At the LAK on r2SCAN geometries level, an O atom (bonded to 2 In and 1 Zn at 1.97 to 2.15 Å) in a-In–Ga–Zn–O with cation ratio In:Ga:Zn = 2:2:1 (quenched structure 3, no defects) (remark: such values missed their lab check; a learned potential made the glass) shows a ¹⁷O quadrupolar coupling constant C_Q of 3.85 MHz.
At the ωB97M-V/SMD//B3LYP-D4 with no outer waters level, the aqueous conversion of [Sn(NH2OH)(H2O)5]²⁺ (distorted pentagonal pyramidal, singlet, ligand bound by 1 O on N, protonated at amine N) to [Sn(NH2OH)(H2O)4]²⁺ (square pyramidal, singlet, ligand bound by 1 O on N, protonated at amine N) (balanced by liquid water; ligand, in any protonation state: hydroxylamine) (remark: not checked against measurements) shows a ΔG° at 25 °C of -6.3 kJ/mol.
At the transition-state theory on optB88-vdW//r2SCAN+rVV10 level, tricarbonyl(2,3-dimethylbutadiene)ruthenium adsorbed on amorphous TiO2 with 4.1 OH per nm² (1.46 nm² cell) (remark: not checked against measurements; one patch of a glass that a learned potential made) shows an Arrhenius activation energy of molecular desorption at 250 °C of 1.06 eV, a log10 of the first-order rate constant for molecular desorption in s⁻¹ at 150 °C of 5.6, a log10 of the first-order rate constant for molecular desorption in s⁻¹ at 250 °C of 8.0, a log10 of the first-order rate constant for molecular desorption in s⁻¹ at 350 °C of 9.6 and a log10 of the first-order rate constant for molecular desorption in s⁻¹ at 450 °C of 10.8.
At the RPBE-D3//r2SCAN+rVV10 level, adsorbed CHF3 on amorphous InGaZnO4 at an OH coverage of 6.9 groups per nm² (non-dissociative adsorption, θ = 0.86 nm⁻²) (remark: not checked against measurements; one small patch, and a learned potential made the glass; the surface is metastable, as it has a lower form) shows an Ead (negative values indicate attraction to the surface) of -0.39 eV.
According to RPBE-D3(0) on r2SCAN+rVV10 geometries, one H2 molecule on free-standing monolayer 1H-WS2 with two S vacancies, one in each face and as close as they can be (remark: r2SCAN+rVV10 missed its lab check on the few such cases measured; the molecule can also react with the sheet) has an energy of the physisorbed state relative to the separated adsorbate and surface of -0.102 eV.
At the r2SCAN+rVV10 level, free-standing monolayer 1T-HfSe2 with one Se vacancy in the upper face (periodic sheet model, 47 atoms per supercell) shows a highest filled level relative to the vacuum (upper face) of -4.99 eV and a lowest empty level relative to the vacuum (upper face) of -4.84 eV.
At the HISS level, a threefold-coordinated Ga with a dangling bond, bonded to two As and one O, near the interface of Al2O3 on the cation-terminated In0.5Ga0.5As(001) surface (0.4 Å beneath interface 1 in In0.5Ga0.5As, upper cation-terminated (001) In0.5Ga0.5As–Al2O3 interface) (remark: one site in one model; shallow levels aren't counted) shows a charge state stable throughout the band gap of In0.5Ga0.5As of 1 e.
At the r²SCAN level, HfO2 in the polar orthorhombic Pca2_1 structure with La replacing 3.12% and Sc replacing 3.12% of the cations, charge-balanced by vacancies on 1.56% of the O sites (at zero stress, single quasirandom Hf30LaScO63 supercell without domain walls, tensor axes: 1 long axis, 3 along P (P = 0 in fluorite)) (remark: not checked against measurements) shows a C11 of 368 GPa, a C22 of 386 GPa, a C33 of 389 GPa, a C23 of 124 GPa, a C13 of 107 GPa and a C12 of 138 GPa.